Calculated properties

compound	system	method	remark	result
thermal ALD of CoSi2 on Co/Si-terminated CoSi2(110) from Co(EtCp)2, then SiH4	doses: 10 Pa for 2 s then 100 Pa for 10 s, with 5 s purges	a mean-field microkinetic model on rev-vdW-DF2 (worse than guessing on published processes)	this model missed its lab check; growth from the precursor alone may be false; the model has no sink for the precursor's carbon, so any that stays limits growth; no growth of CoSi2, with solid SiC favoured; that may be false, as this functional puts deposition too far uphill; not yet steady	net growth per cycle (GPC) of Co at 100 °C 0.00 atoms/nm²; net growth per cycle (GPC) of Si at 100 °C 0.0092 atoms/nm²
thermal CpCo(CO)2/O2/NH3 ALD of Co on Co(0001)	doses: 10 Pa for 2 s then 100 Pa for 10 s then 100 Pa for 10 s, with 5 s purges	a mean-field microkinetic model on rev-vdW-DF2 (worse than guessing on published processes)	this model missed its lab check; may miss an oxide, with no Hubbard U; the model has no sink for the precursor's carbon, so any that stays limits growth; self-limited growth	net growth per cycle (GPC) of Co at 200 °C 3.9 atoms/nm²; net growth per cycle (GPC) of Co at 300 °C 3.8 atoms/nm²; net growth per cycle (GPC) of Co at 400 °C 3.9 atoms/nm²